monoclinic zirconia, fluorine substituting for oxygen paired with a fluorine interstitial defect (F_{O}–Fᵢ), charge -1, spin 1/2, on the O site with 3 Zr at a mean 2.09 Å, about C1 symmetry, nucleus: Zr with 6 O at 2.13 to 2.30 Å and 2 F at 2.31 to 2.52 Å, with the most spin by DD-PBE0 on HSE06 geometries (remark: not checked against measurements) → quadrupole interaction constant eQV_zz/h for zirconium-91 43.2 MHz
α-cristobalite SiO₂(101) with a single-silanol density of 4.9 nm⁻², band of the Si-O stretch of OH bonded to Hf and Si (mixed with the Si-O stretch of OH bonded to Ga and Si; one mode per cell) at the reacting site after the step Ga-O-H* + HfCl4 → Ga-O-HfCl3* + HCl (earlier: GaMe3 binds at O-H and loses Me as CH4, then H2O replaces the grafted group's Me with OH, releasing CH4 (twice)), 1.6 nm² cell by rev-vdW-DF2 (remark: not checked against measurements; the product may have lower forms) → IR intensity per cell with the field normal to the surface 81 km/mol
a-InGaO (In:Ga = 2:1), O atom (bonded to 2 In and 2 Ga; 3.54 Å from the defect) at interstitial H (charge -1; as H on metal; nearest metals In at 1.8 Å, In at 2.0 Å, In at 2.1 Å, Ga at 3.2 Å and In at 3.5 Å) by r2SCAN (remark: not checked against measurements; a learned potential made the glass; usually not the lowest form at this charge; without the cell's charged background, about 0.2 eV higher per unit of positive charge; with the core hole its sign may differ) → initial-state O 1s core-level binding energy shift relative to the O average in the defect-free film 0.85 eV, initial-state O 1s core-level shift (CLS) from the same atom's binding energy in the pristine structure 0.29 eV
cubic Mo₃Al (Pm3̄n, #223), chromium substituting for molybdenum (Cr_{Mo}) by PBEsol on r2SCAN geometries (remark: not checked against measurements) → Cr impurity formation energy, referenced to bulk Cr and bulk Mo 0.47 eV
a-GaZnO (Ga:Zn = 1:5), Zn atom (with a share of the trapped electrons; neighbours O at 1.99, 2.01 and 2.09 Å; nearest metal Ga at 2.40 Å; 1.73 Å from the defect) at an O vacancy (charge 0; the missing O was bonded to 1 Ga and 3 Zn; nearest metals Ga at 1.4 Å, Zn at 1.7 Å, Zn at 2.0 Å, Zn at 2.3 Å and Zn at 3.4 Å) by r2SCAN (remark: not checked against measurements; a learned potential made the glass; with the core hole its sign may differ) → initial-state Zn 1s core-level binding energy shift relative to the Zn average in the defect-free film 0.74 eV, initial-state Zn 1s core-level shift (CLS) from the same atom's binding energy in the pristine structure 0.86 eV
one Ni adatom on adsorbate-free anatase TiO₂(101) by r2SCAN+rVV10 (remark: this method missed its lab check on metal adatoms; one such structure, met by chance) → adsorption energy relative to the gas-phase atom after incorporation into or restructuring of the surface -3.341 eV
clean Ta(110) surface, Si atom (in ClSi; bonded to Cl, and to 4 Ta of the surface) of reacted SiHCl3 (split into ClSi (on Ta), H (on Ta) and 2 × Cl (on Ta)), coverage 0.81 per nm² by r2SCAN on r2SCAN+rVV10 geometries (remark: other products may be lower) → Bader charge on Si in the ground state 0.06 e, final-state partial charge on Si from Bader analysis, including the charge of the core hole -0.44 e, Bader electrons gained by the adsorbate upon core-hole creation (overestimates the charge transfer) 1.27
titanium nitride (TiN) (Fm3̄m, #225), ordered alloy formed by replacing 1 out of every 8 Ti atoms with Al, neutral Ti7AlN8 cell of symmetry Fm-3m, in tension along [100], other stresses relaxed by r2SCAN → bond distance r_Al–N (bond with the largest elongation, ε_tensile = 12.5%) 2.369 Å, bond distance r_Al–N (bond with the largest elongation, ε_tensile = 15%) 2.437 Å, bond distance r_Al–N (bond with the largest elongation, ε_tensile = 17.5%) 2.513 Å, bond distance r_Al–N (bond with the largest elongation, ε_tensile = 20%) 2.580 Å
cubic InAl₃P₄ (P4̄3m, #215), copper interstitial defect (Cuᵢ), an ordered alloy, with the pure elements as reservoirs by HSE06 (remark: a lower state may be missing; not checked against measurements) → defect formation energy at mid-gap 0.87 eV, defect charge state q (EF at midgap) 1 e, E_f(q = +1, EF = E_VBM) -0.33 eV
the reaction Ru(Me-amd)2(CO)2* → Ru(CH3NC(CH3)NCH2)(Me-amd)(CO)2* + H* on Ru(0001) precovered with 5.0 CH3 per nm², 1.59 nm² cell, Me-amd: N,N'-dimethylacetamidinate by rev-vdW-DF2 (remark: this method missed its lab check on clean surfaces' barriers; the clean surface was searched harder than the layer; it binds differently on the clean surface) → TS energy shift, covered minus clean surface, gas-referenced 2.76 eV
a-In–Ga–Zn–O with cation ratio In:Ga:Zn = 5:1:3, O atom (bonded to 2 In and 1 Ga; 2.03 Å from the defect) at interstitial H (charge +1; as a hydroxyl; nearest metals Zn at 2.6 Å, In at 2.6 Å, In at 2.7 Å, In at 2.7 Å and In at 2.8 Å) by r2SCAN (remark: not checked against measurements; a learned potential made the glass; without the cell's charged background, about 0.2 eV higher per unit of positive charge; with the core hole its sign may differ) → initial-state O 1s core-level binding energy shift relative to the O average in the defect-free film 0.32 eV, initial-state O 1s core-level shift (CLS) from the same atom's binding energy in the pristine structure 0.29 eV
a bilayer of ZrSSe (S-Zr-Se from the bottom) on HfSe2 sliding from AbC AbC to AbC BcA stacking, sites lettered from the bottom, anions in capitals, strained to a common lattice by LDA (remark: not checked against measurements; rough, as the gap is nearly or fully closed) → change in electrostatic potential difference across the slab (vacuum above minus vacuum below) -58.2 mV, 2D ferroelectric polarization (half the magnitude of the out-of-plane dipole change per area on switching) 0.257 pC/m, sliding barrier relative to AbC AbC stacking 43.17 meV per unit cell, sliding barrier per unit area out of AbC AbC stacking 3.710 meV/Å², Eb for sliding from AbC BcA stacking 0.64 meV per unit cell, maximum interlayer shear stress for sliding out of AbC AbC stacking 603 MPa
Al3Zr (I4/mmm), interstitial N next to a vacancy of Al, vacancy on the 4e Al site, D023 structure by r2SCAN (remark: not checked against measurements) → formation energy relative to the most stable N site in the extreme Al-rich limit, where a native defect has zero formation energy 1.99 eV, formation energy relative to the most stable N site in the extreme Zr-rich limit, where a native defect has zero formation energy 0.25 eV, ΔEf relative to the most stable N site (midpoint chemical potentials) 0.72 eV
MgO (Fm-3m), B on Mg's site next to Ti on Mg's site, charge -1, spin 1, about Cs symmetry, nucleus: O with 5 Mg at 1.98 to 2.06 Å, 4.7 Å from the atom with the most spin by r2SCAN on HSE06 geometries (remark: in a test radical the isotropic part was over 25% off the all-electron value) → isotropic hyperfine parameter a for ¹⁷O -3.60 MHz, A_dip(¹⁷O) (A∥ = A_iso + 2A_dip) -0.65 MHz
BaTiO₃-based perovskite alloy with 4 Ca on the Ba sublattice and 4 Zr on the Ti sublattice per 8 formula units, one quasi-random cell, stress-free, space group P1 by r2SCAN+rVV10 (remark: not checked against measurements) → avg. bond distance for Zr 2.083 Å, shortest bond distance involving zirconium 2.004 Å, Zr-site ECoN 5.8, maximum deviation of zirconium from its ideal crystallographic position 0.16 Å, maximum deviation of oxygen from its ideal crystallographic position 0.60 Å
a Si vacancy with added H near the interface of Si3N4 on Si(001), 1.2 Å into the Si from interface 1 by HSE06 (remark: one site in one model; this method missed its lab check) → A_iso(29Si) of the atom with the highest spin population, q = -2 -526.3 MHz
reactant complex of the gas-phase ligand exchange Ni(dmap)2 + AlH3 → NiH(dmap) + AlH2(dmap), singlet; dmap: 1-dimethylamino-2-propoxide by ωB97M-V//ωB97X-D3(BJ) (remark: not checked against measurements; spin-contaminated) → relative enthalpy at 298 K (vs. separated reactants) -167.2 kJ mol⁻¹
HfSiO4 (I41/amd), La on Hf's site next to Si on Hf's site, charge -2, spin 1/2, about C1 symmetry, nucleus: O with 1 Si at 1.63 Å and 1 Hf at 2.09 Å, 2.2 Å from the atom with the most spin by PBEsol on HSE06 geometries (remark: the sign means little, as η is near 1) → CQ(¹⁷O) 2.96 MHz
wurtzite zinc oxide (P6₃mc, #186), copper substituting for zinc paired with tin substituting for zinc (Cu_{Zn}–Sn_{Zn}), in its lowest form at each charge by HSE06 (remark: its two charges lie on unlike sites or axes; not checked against measurements) → (2+/+) double donor level above the valence band 1.76 eV, pressure dependence of the (+2/+1) level above EV, d(ET − EV)/dP 3 meV/GPa, d(EC − ET)/dp, +2/+1 level 14 meV/GPa
breaking of the Zr-O bond in a cluster model of ZrO₂, Zr(OH)₃-OZr(OH)₃, on reaction with HF in the aqueous phase, 1 further explicit water, etchant at 1 mol/L, a path on which the metal first binds the new group by B3LYP-D4/C-PCM (remark: this method missed its lab check; rough, as its top isn't a saddle; the metal has fewer neighbors than in many solids, so may react far more easily than its film; the metal may hold too few waters; ωB97M-V's barriers on metals are below measured ones; forms with a further bridge, which can be much lower, were left out) → free-energy increase ΔG at 25 °C between the two states identified by ωB97M-V as setting the barrier 50.7 kJ mol⁻¹
reaction Ti(N(CH3)2)2Cl2* → Ti(N(CH3)2)2Cl* + Cl* on Al-terminated γ-TiAl(110) precovered with 3.7 N(CH3)2 per nm², 1.37 nm² cell by rev-vdW-DF2 (remark: the program warned about an electronic state; the layer rearranges into a higher form than its reference, and a lower one may exist) → dTS(Ti-Cl), breaking bond 3.18 Å, ν_imag of the transition state (magnitude, slab frozen) 37 1/cm, net atomic Bader charges summed over the adsorbate in the transition state -1.28 e, ZPE difference between transition state and initial state 0.07 eV
zinc-doped c-BN (F-43m) (Zn on 3.12% of B sites, 2.7×10²¹ Zn atoms per cm³), periodically repeated neutral dopants, lattice constants fixed at the undoped r2SCAN values, no SOC by TASK on r2SCAN geometries (remark: not checked against measurements; its carriers are neither clearly free nor bound) → spin magnetic moment per dopant atom 0.90 Bohr magnetons, on-site magnetic moment of zinc 0.11 Bohr magnetons, spin moment on the atoms adjacent to Zn 0.36 Bohr magnetons
amorphous Ga-Zn oxide (Ga:Zn = 5:1), O atom (bonded to 3 Ga; 3.68 Å from the defect) at interstitial H (charge -1; as a hydroxyl; nearest metals Zn at 2.5 Å, Ga at 2.5 Å, Ga at 2.5 Å, Ga at 2.6 Å and Ga at 2.8 Å) by r2SCAN (remark: not checked against measurements; a learned potential made the glass; metals trap two of the electrons; includes a lasting rearrangement of the glass; without the cell's charged background, about 0.2 eV higher per unit of positive charge; with the core hole its sign may differ) → initial-state O 1s core-level binding energy shift relative to the O average in the defect-free film -0.40 eV, initial-state O 1s core-level shift (CLS) from the same atom's binding energy in the pristine structure -0.18 eV
C (Fd-3m), Al on C's site next to a vacancy of C, net spin 2 μB at charge -1 and 1 μB at charge -2 by DD-r2SCAN (remark: such values missed their lab check) → vertical emission energy for radiative electron capture at charge state -1 2.51 eV, optical ionization energy (vertical) for electron detrapping from charge -2 2.72 eV, vertical luminescence energy for valence-band hole capture, initial defect charge -2 2.87 eV, vertical valence-band-to-defect transition energy, initial charge -1 3.07 eV